gaseous Ta(OH)2 was studied in r2SCAN-D4//PBE0-D3(BJ) (remark: a ground state's spin is unsure), where its energy of the quartet relative to the doublet equals -1.7 kJ/mol.
Within ωB97M-V//PBE0-D3(BJ), gaseous Co(iPrCp)2 (remark: a ground state's spin is unsure) is found to have an energy of the quartet relative to the doublet of 18.8 kJ/mol.
gaseous IrBr4 was studied in PBE0-D3(BJ) (remark: a ground state's spin is unsure), where its energy of the quartet relative to the doublet equals -0.8 kJ/mol.